Calculated properties

Al2NP (space group R-3m, #166) was studied in PBE+D3, where its electronic density of states near the Fermi level (within about 0.4 eV) equals 0.198 states/eV per atom.

BaFe2PAs (space group I4mm) was studied in r2SCAN meta-GGA, where its electronic density of states near the Fermi level (within about 0.4 eV) equals 0.640 states/eV per atom.

Within PBE+D3(BJ), a neutral Hf-on-vanadium antisite defect in HfVS4 (space group C2/m, #12) (36 atoms per supercell) is found to have an electronic density of states near the Fermi level (within about 0.4 eV) of 0.424 states/eV per atom, a spin polarization near the Fermi level of 64.81 %, a net spin magnetic moment per cell of 4.997 μ_B and a maximum local spin moment of 0.936 μ_B.

A neutral Ni-on-Si antisite defect in δ-dinickel silicide (24 atoms per supercell) was studied in optB88-vdW, where its electronic density of states near the Fermi level (within about 0.4 eV) equals 0.563 states/eV per atom.